[PET-OMat-S (machine-learned potential)] monoclinic Cd₃Sn₂Se₂Te₃ in C2/m, #12: lowest zone-center optical phonon frequency (negative if imaginary) = -35.82 cm^-1
[MACE-MPA-0 (machine-learned potential)] orthorhombic NiAg in Pmma, #51: lowest zone-center optical phonon frequency (negative if imaginary) = 67.06 cm^-1
[DFT-LDA] Mn2Ga2Se5 in P-3m1 (remark: not the ground state): lowest zone-center optical phonon frequency (negative if imaginary) = 29.64 cm^-1
[DFT (PBEsol)] cubic Ba₄AsS₃ in Pm-3m, #221: lowest zone-center optical phonon frequency (negative if imaginary) = 49.54 cm^-1
[SevenNet-0 (machine-learned potential)] Cs2Zn2BiP in P-6m2: lowest zone-center optical phonon frequency (negative if imaginary) = -31.06 cm^-1
[rVV10] C28H16N2 in C2/c: lowest zone-center optical phonon frequency (negative if imaginary) = 31.59 cm^-1
[PET-OMat-S (machine-learned potential)] orthorhombic PbZn₂SnTe₄ in Pmmm, #47: lowest zone-center optical phonon frequency (negative if imaginary) = -75.19 cm^-1
[PET-OMat-S (machine-learned potential)] tetragonal Sc₅RuAg₄ in P4/mmm, #123: lowest zone-center optical phonon frequency (negative if imaginary) = 47.09 cm^-1
[rVV10] monoclinic HfVS₃Se in Pm, #6: lowest zone-center optical phonon frequency (negative if imaginary) = 75.29 cm^-1
[DFT (PBEsol)] orthorhombic lithium uranate (Li₂UO₄) in Cmmm, #65: lowest zone-center optical phonon frequency (negative if imaginary) = -94.82 cm^-1, mean clamped-ion dielectric constant = 3.900, n∞ (orientational average) = 1.975
[PET-MAD-S 1.6+D3(BJ) (machine-learned potential)] monoclinic BaAs₂F₈ in C2/m, #12: lowest zone-center optical phonon frequency (negative if imaginary) = 23.00 cm^-1
[HSE06 hybrid DFT] cubic Rh₇In in Fm-3m, #225: lowest zone-center optical phonon frequency (negative if imaginary) = 100.8 cm^-1
[rVV10] urea (CH₄N₂O) in P-42₁m, #113, at a pressure of 6 GPa: lowest zone-center optical phonon frequency (negative if imaginary) = -59.81 cm^-1
[PET-OMat-S (machine-learned potential)] MgPd2O3 in C2/m: lowest zone-center optical phonon frequency (negative if imaginary) = 89.29 cm^-1
[SevenNet-l3i5 (machine-learned potential)] trigonal Fe₃Co₄Si₂ in P-3m1, #164: lowest zone-center optical phonon frequency (negative if imaginary) = 83.66 cm^-1
[DFT-LDA] tetragonal carbon dioxide (CO₂) in P4₂/mnm, #136, at a pressure of 1 GPa: lowest zone-center optical phonon frequency (negative if imaginary) = 137.9 cm^-1
[r2SCAN meta-GGA] hexagonal molybdenum phosphide (MoP) in P6₃/mmc, #194, (0001)-plane biaxial strain: +1%: lowest zone-center optical phonon frequency (negative if imaginary) = 166.0 cm^-1
[PET-OMat-S (machine-learned potential)] TaNbN in P4/nmm: lowest zone-center optical phonon frequency (negative if imaginary) = 87.76 cm^-1
[PET-OMat-S+D3(BJ) (machine-learned potential)] monoclinic TeAsBr in P2₁/m, #11: lowest zone-center optical phonon frequency (negative if imaginary) = 57.30 cm^-1
[PET-OMat-S (machine-learned potential)] tetragonal Y₂CoNi₄Sn₃ in P-4m2, #115: lowest zone-center optical phonon frequency (negative if imaginary) = 37.70 cm^-1
[PET-OMat-S (machine-learned potential)] Nb2Co3Sn2 in R3m: lowest zone-center optical phonon frequency (negative if imaginary) = 91.54 cm^-1
[SevenNet-l3i5 (machine-learned potential)] hexagonal TmCuGe in P6₃mc, #186: lowest zone-center optical phonon frequency (negative if imaginary) = 77.78 cm^-1
[GFN1-xTB (tight binding)] trigonal In₂Al₆As₇Bi in P3m1, #156: lowest zone-center optical phonon frequency (negative if imaginary) = -35.98 cm^-1
[MACE-MPA-0 (machine-learned potential)] tetragonal Rb₂Ga₂PbSn in P4mm, #99: lowest zone-center optical phonon frequency (negative if imaginary) = 37.31 cm^-1
[MACE-MPA-0 (machine-learned potential)] orthorhombic Mg₃MnO₄ in Cmmm, #65 (remark: not the ground state): lowest zone-center optical phonon frequency (negative if imaginary) = 155.3 cm^-1
[DFT (PBEsol)] tetragonal Rb₂CaBr₂I₂ in I4/mmm, #139: lowest zone-center optical phonon frequency (negative if imaginary) = 29.75 cm^-1
[MACE-MPA-0 (machine-learned potential)] BeSn2ZnTe4 in C2/m: lowest zone-center optical phonon frequency (negative if imaginary) = -183.7 cm^-1
[DFT (PBEsol)] hexagonal VRuGa in P6₃/mmc, #194: lowest zone-center optical phonon frequency (negative if imaginary) = -104.5 cm^-1
[DFT (PBEsol)] tetragonal ordered Hf₀.₅Ti₀.₅S₂ in I-4, #82: lowest zone-center optical phonon frequency (negative if imaginary) = 75.86 cm^-1, mean clamped-ion dielectric constant = 6.340, n∞ (orientational average) = 2.518, refractive index difference ne − no = 0.137
[DFT (PBEsol)] Cr3W6Re2 in C2/m: lowest zone-center optical phonon frequency (negative if imaginary) = 56.38 cm^-1
[PET-OMat-S (machine-learned potential)] cubic ScPtCuGa in F-43m, #216: lowest zone-center optical phonon frequency (negative if imaginary) = 72.63 cm^-1
[MACE-MPA-0 (machine-learned potential)] cubic CrAg₃Te₄ in P-43m, #215: lowest zone-center optical phonon frequency (negative if imaginary) = 26.76 cm^-1